First-principles data

- tantalum(III) nitride (TaN) (P$\bar{6}$m2), free-standing 0.73 nm thick (11-20) film, 5 monolayers, 300 K, transport along [0001]: RPBE on rescaled r²SCAN geometries (remark: not checked against measurements; functionals differ widely on its moments; very sensitive to the Fermi level) ballistic conductance per width 4.83 G₀/nm, ballistic conductance per cross-sectional area 0.505 ×10¹⁵ S/m², ratio to the bulk's ballistic conductance per area 18.0, ratio to the bulk's conductivity (at the same constant relaxation time) 18.9, share of the ballistic conductance in the better-conducting spin channel 50 %
- tantalum disilicide (TaSi$_2$) (P6$_2$22), free-standing 0.44 nm thick (0001) film, 2 monolayers, 300 K, transport along [10$\bar{1}$0]: PBEsol on rescaled r²SCAN geometries (remark: not checked against measurements) ballistic conductance per width (Fermi level shifted by -0.2 eV) 3.85 G₀/nm, ballistic conductance per width (Fermi level shifted by -0.1 eV) 4.38 G₀/nm, ballistic conductance per width (Fermi level shifted by +0.1 eV) 4.35 G₀/nm, ballistic conductance per width (Fermi level shifted by +0.2 eV) 3.57 G₀/nm
- Ru (P63/mmc), free-standing 0.64 nm thick (0001) film, 3 atomic layers, with 7.9 O atoms/nm² adsorbed in an ordered layer on the top face, 300 K, current along [1-100]: RPBE on rescaled r²SCAN geometries (remark: not checked against measurements) ballistic conductance per width 11.0 G₀/nm, ballistic conductance per cross-sectional area 1.32 ×10¹⁵ S/m², ratio to the bulk's ballistic conductance per area 0.952, ratio to the bulk's conductivity (at the same constant relaxation time) 0.604, ratio to the clean film's ballistic conductance (along the same crystal direction) 0.839
- osmium (Os) (P6$_3$/mmc), free-standing 1.19 nm thick (10-10) film, thickness 10 atomic layers, two Os-terminated surfaces, each cut 0.79 Å above the underlying layer, T = 300 K, I ∥ [1$\bar{2}$10]: RPBE on rescaled r²SCAN geometries (remark: not checked against measurements; functionals differ widely on its moments) ballistic conductance per width 19.5 G₀/nm, ballistic conductance per cross-sectional area 1.26 ×10¹⁵ S/m², ratio to the bulk's ballistic conductance per area 1.08, ratio to the bulk's conductivity (at the same constant relaxation time) 0.804, share of the ballistic conductance in the majority spin channel 49 %
- copper (Cu) (Fm$\bar{3}$m), free-standing 0.21 nm thick (111) film, 1 ML, T = 300 K, I ∥ [1$\bar{2}$1]: RPBE on rescaled r²SCAN geometries (remark: not checked against measurements) ballistic conductance per width (Fermi level shifted by -0.2 eV) 3.08 G₀/nm, ballistic conductance per width (Fermi level shifted by -0.1 eV) 3.13 G₀/nm, ballistic conductance per width (Fermi level shifted by +0.1 eV) 3.23 G₀/nm, ballistic conductance per width (Fermi level shifted by +0.2 eV) 3.27 G₀/nm
- copper dialuminide (CuAl$_2$) (I4/mcm), free-standing 1.84 nm thick (110) film, [001] transport at 300 K, 17-atomic-layer slab with two Al-terminated surfaces, each cleaved 1.35 Å above the underlying Al layer, top side carrying an ordered O adlayer of 4.9 × 10¹⁴ atoms/cm²: DFT-r2SCAN (remark: not checked against measurements) ballistic conductance per width 14.8 G₀/nm, ballistic conductance per cross-sectional area 0.626 ×10¹⁵ S/m², ratio to the bulk's ballistic conductance per area 0.562, ratio to the bulk's conductivity (at the same constant relaxation time) 0.377, ratio to the clean film's ballistic conductance (along the same crystal direction) 0.762
- NiAl (Pm-3m), free-standing 3.06 nm thick (111) film, 37 atomic layers, both faces Al-terminated, 300 K, current along [1-21]: RPBE on rescaled r²SCAN geometries (remark: not checked against measurements) ballistic conductance per width (Fermi level shifted by -0.2 eV) 28.7 G₀/nm, ballistic conductance per width (Fermi level shifted by -0.1 eV) 28.0 G₀/nm, ballistic conductance per width (Fermi level shifted by +0.1 eV) 26.1 G₀/nm, ballistic conductance per width (Fermi level shifted by +0.2 eV) 28.6 G₀/nm
- scandium trialuminide (Al$_3$Sc) (Pm$\bar{3}$m), free-standing 0.71 nm thick (111) film, 3 atomic planes, ordered array of 3.5 H adatoms per nm² on the upper surface, at 300 K, current flow in the [1$\bar{2}$1] direction: PBEsol on rescaled r²SCAN geometries (remark: not checked against measurements) ballistic conductance per width 3.17 G₀/nm, ballistic conductance per cross-sectional area 0.348 ×10¹⁵ S/m², ratio to the bulk's ballistic conductance per area 0.614, ratio to the bulk's conductivity (at the same constant relaxation time) 0.331, ratio to the clean film's ballistic conductance (along the same crystal direction) 1.05
- Mo$_3$Al (Pm$\bar{3}$n), free-standing 0.75 nm thick (111) film, 11 atomic layers, Al-terminated on both sides, T = 300 K, transport along [1$\bar{2}$1]: DFT-r2SCAN (remark: not checked against measurements; very sensitive to the Fermi level) ballistic conductance per width 1.84 G₀/nm, ballistic conductance per cross-sectional area 0.190 ×10¹⁵ S/m², ratio to the bulk's ballistic conductance per area 0.365, ratio to the bulk's conductivity (at the same constant relaxation time) 0.104
- CoSi2 (Fm-3m), free-standing 0.71 nm thick (100) film, 5 atomic layers, both faces Si-terminated, with 7.1 H atoms/nm² adsorbed in an ordered layer on the top face, 300 K, current along [001]: PBEsol on rescaled r²SCAN geometries (remark: not checked against measurements) ballistic conductance per width (Fermi level shifted by -0.2 eV) 7.05 G₀/nm, ballistic conductance per width (Fermi level shifted by -0.1 eV) 6.62 G₀/nm, ballistic conductance per width (Fermi level shifted by +0.1 eV) 6.83 G₀/nm, ballistic conductance per width (Fermi level shifted by +0.2 eV) 7.31 G₀/nm
- TaAs (I41md), free-standing 0.52 nm thick (100) film, 3 atomic layers, 300 K, current along [010]: PBEsol + non-self-consistent spin-orbit coupling on rescaled r²SCAN geometries (remark: not checked against measurements; very sensitive to the Fermi level) ballistic conductance per width 1.99 G₀/nm, ballistic conductance per cross-sectional area 0.299 ×10¹⁵ S/m², ratio to the bulk's ballistic conductance per area 9.08, ratio to the bulk's conductivity (at the same constant relaxation time) 4.19
- ruthenium monoaluminide (RuAl) (Pm$\bar{3}$m), free-standing 2.95 nm thick (110) film, 14 atomic planes, ordered array of 7.9 F adatoms per nm² on the upper surface, at 300 K, current flow in the [1$\bar{1}$0] direction: RPBE on rescaled r²SCAN geometries (remark: not checked against measurements; functionals differ widely on its moments) ballistic conductance per width 31.8 G₀/nm, ballistic conductance per cross-sectional area 0.824 ×10¹⁵ S/m², ratio to the bulk's ballistic conductance per area 0.621, ratio to the bulk's conductivity (at the same constant relaxation time) 0.481, ratio to the clean film's ballistic conductance (along the same crystal direction) 0.905
- IrAl (Pm-3m), free-standing 3.14 nm thick (100) film, 21 atomic layers, both faces Al-terminated, 300 K, current along [011]: PBEsol on rescaled r²SCAN geometries (remark: not checked against measurements) ballistic conductance per width 15.1 G₀/nm, ballistic conductance per cross-sectional area 0.373 ×10¹⁵ S/m², ratio to the bulk's ballistic conductance per area 1.16, ratio to the bulk's conductivity (at the same constant relaxation time) 0.961, share of the ballistic conductance in the majority spin channel 55 %
- gold (Au) (Fm$\bar{3}$m), free-standing 3.1 nm thick (111) film, 13 monolayers, 300 K, transport along [1$\bar{2}$1]: RPBE on rescaled r²SCAN geometries (remark: not checked against measurements) ballistic conductance per width 32.7 G₀/nm, ballistic conductance per cross-sectional area 0.804 ×10¹⁵ S/m², ratio to the bulk's ballistic conductance per area 0.962, ratio to the bulk's conductivity (at the same constant relaxation time) 0.952
- iridium (Ir) (Fm$\bar{3}$m), free-standing 0.67 nm thick (111) film, 3 atomic planes, ordered array of 7.8 O adatoms per nm² on the upper surface, at 300 K, current flow in the [10$\bar{1}$] direction: RPBE on rescaled r²SCAN geometries (remark: not checked against measurements; functionals differ widely on its moments) ballistic conductance per width (Fermi level shifted by -0.2 eV) 12.6 G₀/nm, ballistic conductance per width (Fermi level shifted by -0.1 eV) 12.9 G₀/nm, ballistic conductance per width (Fermi level shifted by +0.1 eV) 13.9 G₀/nm, ballistic conductance per width (Fermi level shifted by +0.2 eV) 11.3 G₀/nm
- elemental rhodium (Rh) (Fm$\bar{3}$m), free-standing 1.1 nm thick (111) film, 5 atomic planes, ordered array of 8 Cl adatoms per nm² on the upper surface, at 300 K, current flow in the [10$\bar{1}$] direction: PBEsol on rescaled r²SCAN geometries (remark: not checked against measurements; the adsorbed atoms are so close that they probably repel and overlap) ballistic conductance per width (Fermi level shifted by -0.2 eV) 23.1 G₀/nm, ballistic conductance per width (Fermi level shifted by -0.1 eV) 22.0 G₀/nm, ballistic conductance per width (Fermi level shifted by +0.1 eV) 21.1 G₀/nm, ballistic conductance per width (Fermi level shifted by +0.2 eV) 21.2 G₀/nm
- CoAl (Pm-3m), free-standing 1.2 nm thick (110) film, 6 atomic layers, with 8.9 Cl atoms/nm² adsorbed in an ordered layer on the top face, 300 K, current along [001]: RPBE on rescaled PBEsol geometries (remark: not checked against measurements; the adsorbed atoms are so close that they probably repel and overlap) ballistic conductance per width 8.56 G₀/nm, ballistic conductance per cross-sectional area 0.544 ×10¹⁵ S/m², ratio to the bulk's ballistic conductance per area 1.17, ratio to the bulk's conductivity (at the same constant relaxation time) 0.857, ratio to the clean film's ballistic conductance (along the same crystal direction) 0.839
- TiSi2 (Fddd), free-standing 0.62 nm thick (010) film, with a the shortest axis and c the longest, 9 atomic layers, both faces Si-terminated and cut 0.72 Å above the next Ti layer, 300 K, current along [100]: PBEsol on rescaled r²SCAN geometries (remark: not checked against measurements) ballistic conductance per width 3.99 G₀/nm, ballistic conductance per cross-sectional area 0.503 ×10¹⁵ S/m², ratio to the bulk's ballistic conductance per area 0.748, ratio to the bulk's conductivity (at the same constant relaxation time) 0.454
- metallic silver (Ag) (Fm$\bar{3}$m), free-standing 0.95 nm thick (111) film, 4 monolayers, 300 K, transport along [10$\bar{1}$]: PBEsol + non-self-consistent spin-orbit coupling on rescaled r²SCAN geometries (remark: not checked against measurements) ballistic conductance per width (Fermi level shifted by -0.2 eV) 11.3 G₀/nm, ballistic conductance per width (Fermi level shifted by -0.1 eV) 11.6 G₀/nm, ballistic conductance per width (Fermi level shifted by +0.1 eV) 11.5 G₀/nm, ballistic conductance per width (Fermi level shifted by +0.2 eV) 11.6 G₀/nm
- platinum (Pt) (Fm$\bar{3}$m), free-standing 1.13 nm thick (111) film, 5 monolayers, 300 K, transport along [10$\bar{1}$]: r²SCAN on rescaled PBEsol geometries (remark: not checked against measurements) ballistic conductance per width 27.4 G₀/nm, ballistic conductance per cross-sectional area 1.87 ×10¹⁵ S/m², ratio to the bulk's ballistic conductance per area 0.918, ratio to the bulk's conductivity (at the same constant relaxation time) 0.703
- moly disilicide (MoSi$_2$) (I4/mmm), free-standing 1.17 nm thick (001) film, 9-atomic-layer slab, both surfaces Si-terminated, unrelaxed spacing of 1.29 Å to the subsurface Mo layer, ordered Cl adlayer (9.7 atoms/nm²) on the top surface, T = 300 K, transport along [010]: PBEsol on rescaled r²SCAN geometries (remark: not checked against measurements; the adsorbed atoms are so close that they probably repel and overlap) ballistic conductance per width 5.68 G₀/nm, ballistic conductance per cross-sectional area 0.376 ×10¹⁵ S/m², ratio to the bulk's ballistic conductance per area 3.20, ratio to the bulk's conductivity (at the same constant relaxation time) 2.22, ratio to the clean film's ballistic conductance (along the same crystal direction) 1.49
- titanium monosilicide (TiSi) (Pnma), free-standing 0.54 nm thick (010) film, 3 monolayers, 300 K, transport along [001]: DFT-r2SCAN (remark: not checked against measurements) ballistic conductance per width (Fermi level shifted by -0.2 eV) 3.29 G₀/nm, ballistic conductance per width (Fermi level shifted by -0.1 eV) 2.29 G₀/nm, ballistic conductance per width (Fermi level shifted by +0.1 eV) 2.37 G₀/nm, ballistic conductance per width (Fermi level shifted by +0.2 eV) 1.65 G₀/nm
- dinickel silicide (Ni$_2$Si) (Pnma), free-standing 0.35 nm thick (001) film, [100] transport at 300 K, 6 atomic layers, two Ni-terminated surfaces with an as-cut outer Ni–Si interlayer distance of 0.64 Å: DFT-r2SCAN (remark: not checked against measurements) ballistic conductance per width 3.15 G₀/nm, ballistic conductance per cross-sectional area 0.697 ×10¹⁵ S/m², ratio to the bulk's ballistic conductance per area 1.02, ratio to the bulk's conductivity (at the same constant relaxation time) 0.778
- rhodium aluminide (RhAl) (Pm$\bar{3}$m), free-standing 0.74 nm thick (100) film, 5 atomic layers, Al-terminated on both sides, T = 300 K, transport along [011]: RPBE on rescaled r²SCAN geometries (remark: not checked against measurements; functionals differ widely on its moments) ballistic conductance per width (Fermi level shifted by -0.2 eV) 4.76 G₀/nm, ballistic conductance per width (Fermi level shifted by -0.1 eV) 6.01 G₀/nm, ballistic conductance per width (Fermi level shifted by +0.1 eV) 7.21 G₀/nm, ballistic conductance per width (Fermi level shifted by +0.2 eV) 9.56 G₀/nm
- zirconium(III) nitride (ZrN) (Fm$\bar{3}$m), free-standing 0.46 nm thick (100) film, 2 monolayers, 300 K, transport along [011]: PBEsol on rescaled r²SCAN geometries (remark: not checked against measurements) ballistic conductance per width (Fermi level shifted by -0.2 eV) 6.81 G₀/nm, ballistic conductance per width (Fermi level shifted by -0.1 eV) 7.43 G₀/nm, ballistic conductance per width (Fermi level shifted by +0.1 eV) 8.25 G₀/nm, ballistic conductance per width (Fermi level shifted by +0.2 eV) 8.67 G₀/nm
- elemental tantalum (Ta) (Im$\bar{3}$m), free-standing 0.7 nm thick (110) film, 3 monolayers, 300 K, transport along [001]: DFT-r2SCAN (remark: not checked against measurements) ballistic conductance per width (Fermi level shifted by -0.2 eV) 15.3 G₀/nm, ballistic conductance per width (Fermi level shifted by -0.1 eV) 15.7 G₀/nm, ballistic conductance per width (Fermi level shifted by +0.1 eV) 16.7 G₀/nm, ballistic conductance per width (Fermi level shifted by +0.2 eV) 15.6 G₀/nm
- nickel monosilicide (NiSi) (Pnma), free-standing 0.84 nm thick (001) film, 12-atomic-layer slab, both surfaces Si-terminated, unrelaxed spacing of 0.59 Å to the subsurface Ni layer, ordered H adlayer (5.9 atoms/nm²) on the top surface, T = 300 K, transport along [010]: DFT-r2SCAN (remark: not checked against measurements) ballistic conductance per width 5.32 G₀/nm, ballistic conductance per cross-sectional area 0.493 ×10¹⁵ S/m², ratio to the bulk's ballistic conductance per area 0.871, ratio to the bulk's conductivity (at the same constant relaxation time) 0.668
- molybdenum (Mo) (Im$\bar{3}$m), free-standing 0.67 nm thick (110) film, 3 atomic planes, ordered array of 7.1 F adatoms per nm² on the upper surface, at 300 K, current flow in the [001] direction: RPBE on rescaled r²SCAN geometries (remark: not checked against measurements) ballistic conductance per width 9.17 G₀/nm, ballistic conductance per cross-sectional area 1.06 ×10¹⁵ S/m², ratio to the bulk's ballistic conductance per area 0.847, ratio to the bulk's conductivity (at the same constant relaxation time) 0.656, ratio to the clean film's ballistic conductance (along the same crystal direction) 0.706
- cobalt monosilicide (CoSi) (P2$_1$3), free-standing 0.66 nm thick (100) film, slab of 12 atomic layers ending in Co/Si on each side, both truncated 1.32 Å above the next Co/Si plane, 300 K, current flow along the in-plane <100> axis of lower conductance: DFT-r2SCAN (remark: not checked against measurements; magnetic here, unlike the bulk, perhaps spuriously; functionals differ widely on its moments) ballistic conductance per width (Fermi level shifted by -0.2 eV) 2.43 G₀/nm, ballistic conductance per width (Fermi level shifted by -0.1 eV) 2.44 G₀/nm, ballistic conductance per width (Fermi level shifted by +0.1 eV) 2.35 G₀/nm, ballistic conductance per width (Fermi level shifted by +0.2 eV) 1.98 G₀/nm
- TiN (Fm-3m), free-standing 1.2 nm thick (110) film, 8 atomic layers, 300 K, current along [1-10]: RPBE on rescaled r²SCAN geometries (remark: not checked against measurements) ballistic conductance per width 11.9 G₀/nm, ballistic conductance per cross-sectional area 0.763 ×10¹⁵ S/m², ratio to the bulk's ballistic conductance per area 0.620, ratio to the bulk's conductivity (at the same constant relaxation time) 0.330
- tungsten monocarbide (WC) (P$\bar{6}$m2), free-standing 2.41 nm thick (0001) film, 17 atomic layers, W-terminated on both sides, T = 300 K, transport along [1$\bar{1}$00]: DFT-r2SCAN (remark: not checked against measurements) ballistic conductance per width (Fermi level shifted by -0.2 eV) 12.4 G₀/nm, ballistic conductance per width (Fermi level shifted by -0.1 eV) 10.9 G₀/nm, ballistic conductance per width (Fermi level shifted by +0.1 eV) 8.46 G₀/nm, ballistic conductance per width (Fermi level shifted by +0.2 eV) 7.67 G₀/nm
- PtAl (P2$_1$3), free-standing 1.46 nm thick (100) film, slab of 12 atomic layers ending in Al/Pt on each side, both truncated 0.92 Å above the next Al/Pt plane, 300 K, current flow along the in-plane <100> axis of lower conductance: PBEsol + non-self-consistent spin-orbit coupling on rescaled r²SCAN geometries (remark: not checked against measurements) ballistic conductance per width 4.57 G₀/nm, ballistic conductance per cross-sectional area 0.242 ×10¹⁵ S/m², ratio to the bulk's ballistic conductance per area 1.23, ratio to the bulk's conductivity (at the same constant relaxation time) 1.21